Calculated properties

[ωB97M-V/SMD//B3LYP-D4] third intermediate in the aqueous oxidation of the Cd-S bond of Cd(OH)(H2O)2-SH (a cluster model of CdS) by Br2, 3 further explicit waters, etchant at 1 mol/L, multistep oxidation; at this point: with the bond whole and a new group other than water on the metal after the oxidant has split: Cd–S(leaving group) Wiberg bond index = 0.28, IAO charge on the central Cd atom = 1.44 e, leaving-sulfur IAO charge = -0.57 e, Wiberg bond order of the new Cd–Br bond = 0.29